Computed values

Compound; Symmetry; Case; Method; Remark; Distance between the F-F neighbours that the load stretches most (at 24.5% shear strain) [Å]; Distance between the F-F neighbours that the load stretches most (at 28% shear strain) [Å]; Distance between the F-F neighbours that the load stretches most (at 31.5% shear strain) [Å]
BaF2; Fm-3m; fluorite-type structure, in shear on (001) along [110], other stresses relaxed; r2SCAN; past the first instability in r2SCAN; 3.473; 3.607; 3.759